Computed values

Crystal & Symmetry & System & Functional & Remark & Result \\
\hline
W5TaSi2 & Pmma, no. 51 & (001) surface & r2SCAN meta-GGA & on (001), nearest to Si & ΔE‡_diss from H2O(g) (r²SCAN) 0.10 eV; r2SCAN H2O* dissociation barrier 0.31 eV; H2O dissociation TS energy (r2SCAN) 0.1 eV \\
VRu2Ge & Fm-3m, no. 225 & (110) surface & r2SCAN meta-GGA & on (110), with the saddle 0.29 eV below the gas & ΔE‡_diss from H2O(g) (r²SCAN) 0.00 eV \\
Ti3Mg2N2 & R-3m, no. 166 & (0001) surface & r2SCAN meta-GGA & on (0001), nearest to Mg & ΔE‡_diss from H2O(g) (r²SCAN) 0.23 eV; r2SCAN H2O* dissociation barrier 0.63 eV; H2O dissociation TS energy (r2SCAN) 0.23 eV \\
Zr5N6 & R-3m, no. 166 & (0001) surface & r2SCAN meta-GGA & on (0001), O next to Zr, H to N & ΔE‡_diss from H2O(g) (r²SCAN) 0.27 eV; r2SCAN H2O* dissociation barrier 0.67 eV; H2O dissociation TS energy (r2SCAN) 0.27 eV \\
Ge34Sb5 & P-1 & (001) surface & r2SCAN meta-GGA & on (001), O next to Ge, H to Sb & ΔE‡_diss from H2O(g) (r²SCAN) 0.11 eV; r2SCAN H2O* dissociation barrier 0.77 eV; H2O dissociation TS energy (r2SCAN) 0.11 eV; energy of dissociatively adsorbed H2O with adjacent fragments, using the r²SCAN functional -0.53 eV \\
Pt8Ni3Co3 & C2/m, no. 12 & (001) surface & r2SCAN meta-GGA & on (001), next to Pt & ΔE‡_diss from H2O(g) (r²SCAN) 1.10 eV; r2SCAN H2O* dissociation barrier 1.36 eV; H2O dissociation TS energy (r2SCAN) 1.10 eV; energy of dissociatively adsorbed H2O with adjacent fragments, using the r²SCAN functional 1.04 eV \\
Sn2Ni3 & Pnma, no. 62 & (001) surface & r2SCAN meta-GGA & on (001), nearest to Ni & ΔE‡_diss from H2O(g) (r²SCAN) 0.57 eV; r2SCAN H2O* dissociation barrier 0.80 eV; H2O dissociation TS energy (r2SCAN) 0.57 eV \\
MgIrGe & Pnma & (101) surface & r2SCAN meta-GGA & on (101), with the saddle 0.72 eV below the gas & ΔE‡_diss from H2O(g) (r²SCAN) 0.00 eV \\
Ni3CoSi4 & Pm, no. 6 & (011) surface & r2SCAN meta-GGA & on the first side of (011), with the saddle 0.25 eV below the gas & ΔE‡_diss from H2O(g) (r²SCAN) 0.00 eV \\
Au2Hf3N2 & R-3m, no. 166 & (0001) surface & r2SCAN meta-GGA & on (0001), next to Au & ΔE‡_diss from H2O(g) (r²SCAN) 1.23 eV; r2SCAN H2O* dissociation barrier 1.53 eV; H2O dissociation TS energy (r2SCAN) 1.23 eV; energy of dissociatively adsorbed H2O with adjacent fragments, using the r²SCAN functional 0.62 eV \\
BaNi2V2O8 (barium nickel vanadate) & R-3, no. 148 & (0001) surface & r2SCAN meta-GGA & on (0001), with the saddle 0.02 eV below the gas & ΔE‡_diss from H2O(g) (r²SCAN) 0.00 eV \\
Hf8Cu5Pb2 & Cmmm & (010) surface & r2SCAN meta-GGA & on (010), next to Pb & ΔE‡_diss from H2O(g) (r²SCAN) 1.91 eV; r2SCAN H2O* dissociation barrier 1.97 eV; H2O dissociation TS energy (r2SCAN) 1.91 eV; energy of dissociatively adsorbed H2O with adjacent fragments, using the r²SCAN functional 1.57 eV \\